Computed values

hexagonal BaNi2Al9 [P6/mmm], point defect Ag(Ni), 1/4 substitution
functional: rev-vdW-DF2
remark: doubtful: it includes the strain energy of another functional's geometry
ΔE_sub: 2.55 eV

orthorhombic disilicon dinitride oxide [Cmc2_1], point defect Rh(Si), 1/12 substitution
functional: DFT-PBEsol
ΔE_sub: 7.75 eV

monoclinic InGa4P2Sb3 [Cm], point defect S(Sb) (next to 2 Ga and 2 In), 1/9 substitution
functional: DFT-HSE06
ΔE_sub: -0.10 eV

cubic InGa2 [Fd-3m], point defect Sn(Ga), 1/16 substitution
functional: SevenNet-l3i5 (machine-learned potential)
ΔE_sub: 0.01 eV

α-V2O5 [Pmmn], H substituting for O (1-fold site), 1 in 20
functional: vdW-DF
remark: doubtful: it includes the strain energy of another functional's geometry
ΔE_sub: 3.31 eV

tetragonal ordered Ag3In0.5Al0.5 [P4/mmm], point defect Pt(Ag) (next to 8 Ag, 2 Al and 2 In), 1/24 substitution
functional: SevenNet-0 (machine-learned potential)
ΔE_sub: -0.89 eV

orthorhombic CsSrCO3F [Amm2], point defect Na(Sr), 1/4 substitution
functional: WC
remark: doubtful: it includes the strain energy of another functional's geometry
ΔE_sub: 5.07 eV

trigonal ordered In0.75Ga0.25Se [P3m1], point defect Zn(Ga), 1/4 substitution
functional: rev-vdW-DF2
ΔE_sub: 0.32 eV

AgBiCr2O8 [I-4], Mo substituting for Cr (site 1 of 2), 1 in 8
functional: DFT-r2SCAN
remark: doubtful
ΔE_sub: -1.38 eV

Ti8C5 [R-3m], S substituting for C (site 3 of 3), 1 in 10
functional: r2SCAN+D3(BJ)
ΔE_sub: -0.05 eV

A15 V3Pt, point defect Fe(Pt), 1/8 substitution
functional: AM05
remark: doubtful: it includes the strain energy of another functional's geometry
ΔE_sub: 0.80 eV

La3Rh2 [R-3], Hf substituting for La (4-fold site), 1 in 18
functional: r2SCAN+SOC
remark: doubtful: it includes the strain energy of another functional's geometry
ΔE_sub: 0.60 eV

hexagonal SrZn5 [P6/mmm], point defect Ga(Zn) (6-fold site), 1/30 substitution
functional: DFT-PBEsol
ΔE_sub: -0.12 eV

trigonal Sc10Ge3Te3 [P31m], point defect Al(Ge), 1/9 substitution
functional: PET-OMAD-S (machine-learned potential)
ΔE_sub: 1.23 eV

WP2 [C2/m], V substituting for W, 1 in 12
functional: DFT-r2SCAN
ΔE_sub: -0.88 eV

GeSi12C [R3m], In substituting for Ge, 1 in 4
functional: DFT-r2SCAN
ΔE_sub: 1.47 eV

MgCd5Te6 [P-4m2], Cl substituting for Te (site 1 of 3), 1 in 12
functional: DFT-r2SCAN
ΔE_sub: 0.56 eV

tetragonal RbKMg2H6 [P4/mmm], point defect Na(K), 1/4 substitution
functional: DFT-HSE06
remark: doubtful: it includes the strain energy of another functional's geometry
ΔE_sub: 0.43 eV

rhombohedral MgPb2Sn2S5 [R3m], point defect P(S) (site 3 of 5), 1/15 substitution
functional: DFT-HSE06
remark: doubtful: it includes the strain energy of another functional's geometry
ΔE_sub: 1.78 eV

fluorite-type PtIn2, point defect Cr(In), 1/16 substitution
functional: DFT-r2SCAN
remark: doubtful: a missing or small moment may come from starting with too little spin, or none
ΔE_sub: 2.94 eV

trigonal YCuAl [P31m], point defect Pb(Al), 1/9 substitution
functional: DFT-PBEsol
ΔE_sub: 0.31 eV

orthorhombic Ba2AuSn3 [Fmmm], point defect Pd(Au), 1/4 substitution
functional: DFT-r2SCAN
ΔE_sub: -0.05 eV

trigonal SrBi2O6 [P-31m], point defect Ti(Bi), 1/6 substitution
functional: TM
ΔE_sub: -4.45 eV

tetragonal ZrAgZn2 [P4/mmm], point defect W(Zr), 1/8 substitution
functional: mBEEF
remark: doubtful: it includes the strain energy of another functional's geometry
ΔE_sub: 1.63 eV